InGaZnO₄ (amorphous, low density, 4.75 g/cm³), Ga atom (bonded to 4 O; 3.39 Å from the defect) at an O vacancy (charge +2; the missing O was bonded to 2 In and 1 Ga; nearest metals In at 1.9 Å, In at 2.5 Å, Ga at 2.7 Å, Ga at 3.4 Å and In at 3.8 Å)
functional: LAK on r2SCAN geometries
remark: such values missed their lab check; a learned potential made the glass
⁷¹Ga quadrupolar coupling constant C_Q: -16.5 MHz